First-principles data

formula  symmetry  system  method  E_vac − E_F [eV]
Pt2Mo-type VNi2 (001) surface  Immm, orthorhombic  3.8 Å film  PBE  4.96
WMo  -  (001) slab, about 10 Å thick ({211} on the underlying cubic axes), with Nb for the outermost W  r2SCAN  3.60